Simulation summary

Crystal	Symmetry	Case	Functional	Remark	Result
bare AlN(10-10)	-	etch step CH3Cl(g) → CH3 (on 1 Al and 1 N) + Cl (on 1 Al) (CH3Cl breaking its C-Cl bond), 0.93 nm² cell	rev-vdW-DF2//r²SCAN+rVV10	not checked against measurements	Ea (from the adsorbed state) 1.15 eV; ΔE‡ measured from the separated reactants 0.22 eV; backward activation energy Ea,b 2.79 eV
4H-SiC	-	hydrogen interstitial neighboring nitrogen replacing carbon, C(k) site, total magnetization 0 μ_B (q = +2) and 1 μ_B (q = +1)	HISS	it has rearranged away from the named sites; one charge is never the lowest (negative U); the pair isn't bound at some charges; one vibration describes it poorly; such barriers missed their lab check, and real ones can be far lower	classical hole capture barrier at charge +1 from the configuration coordinate diagram 0.14 eV
individual Cu atom on the (111) surface of Pd	-	-	r²SCAN+rVV10	this method missed its lab check on barriers; the slab's magnetism may be an artefact	ΔE_hop, easy direction 0.127 eV
solid Ir(C5Me5)(allyl)(C2F5) (C2F5 has SMILES F[C-](F)C(F)(F)F)	-	molecular solid, space group: P-1, formula units per primitive cell: 4	rev-vdW-DF2	-	Ir-C bond length (avg.) 2.201 Å; closest intermolecular F···H contact 2.37 Å; closest intermolecular H···H contact 2.14 Å; closest intermolecular C···H contact 2.75 Å
the gas-phase ion-pair formation e⁻ + CH2=CF → C2HF⁺ + H⁻ + e⁻	-	parent molecule: 1-fluorovinyl radical	CCSD(T)//ωB97X-D3(BJ)	not checked against measurements	thermochemical threshold Eth(0 K) 12.62 eV
solution-phase reaction HF + SiH3(GeH3) → GeH2F(SiH3) + H2 (solvent: water)	-	in pure water, 1 M undissociated molecules, continuum solvation only	ωB97M-V/SMD//B3LYP-D4	checked against only a few measurements; the continuum hydrates HF too weakly	change in Gibbs energy on reaction at 25 °C -25.3 kJ/mol; reaction energy (electronic, no ZPE or thermal corrections) -21.6 kJ/mol
w-AlN:Ga with Ga at 83.3% of cation sites	-	0 GPa, Ga40Al8N48 quasirandom supercell, single configuration	PBEsol	-	√(C33^D/ρ) 8.29 km/s
RuAl	No. 221	self-supporting film (orientation (111), thickness 1.81 nm), 21-layer slab, Al-terminated on both sides	PBEsol + non-self-consistent spin-orbit coupling on rescaled r²SCAN geometries	-	DOS at EF 0.844 states/(eV atom)
Cu	Fm-3m	r2SCAN structure	LAK	-	ρ₀λ product (constant mean free path approximation) 6.58 ×10⁻¹⁶ Ω m²
Si2N2O	No. 36	copper replacing silicon, charge 0, spin 3/2, about C1 symmetry, nucleus: O with 1 Si at 1.60 Å and 1 Cu at 1.81 Å, 1.81 Å from the atom with the most spin	PBEsol on HSE06 geometries	-	isotropic hyperfine interaction with the oxygen-17 nucleus -11.7 MHz; axial component of the ¹⁷O hyperfine tensor, (A∥ − A_iso)/2 5.64 MHz; electric quadrupole interaction constant eQV_zz/h of O-17 -3.39 MHz; spin-up minus spin-down electron count in the atom's Voronoi cell 0.255 electrons
disordered RuO2 layer on Ru(0001), with 3.8 OH per nm² (a model of ruthenium's native oxide) versus amorphous SiO2 with 4.1 OH per nm²	-	initial uptake of MoCl5 with no inhibitor, precursor gas at 10 Pa	transition-state theory on optB88-vdW//r²SCAN+rVV10 (no better than guessing on published processes)	r2SCAN+rVV10 missed its lab check on sticking probabilities; first steps on ideal surfaces, not a film's selectivity; one patch of a glass that a learned potential made; the limits are for a further step that takes 1 s or no time; the slab has a lower form; this approach missed its lab check on selectivity; uptake on SiO2 may be too low; uptake on oxidised Ru may be too high	lower limit of log10(uptake rate on oxidized Ru / uptake rate on SiO2) at 400 °C -0.8; lower limit of log10(uptake rate on oxidized Ru / uptake rate on SiO2) at 550 °C -3.3; upper limit of the common logarithm of the ratio of the uptake rate on oxidized ruthenium to that on SiO2 at 400 °C 0.4; upper limit of the common logarithm of the ratio of the uptake rate on oxidized ruthenium to that on SiO2 at 550 °C 1.0
hexagonal GaN	-	missing gallium atom, charge -1, spin 1, about Cs symmetry, nucleus: Ga with 4 N at 1.92 to 1.95 Å, 1.92 Å from the atom with the most spin, mean of 4 alike	r²SCAN on HSE06 geometries	the isotropic part lacks core polarization; in a test radical the isotropic part was over 25% off the all-electron value	isotropic hf interaction constant a of ⁶⁹Ga -51.0 MHz; dipolar hyperfine coupling T(⁶⁹Ga) (A∥ = A_iso + 2T) 0.50 MHz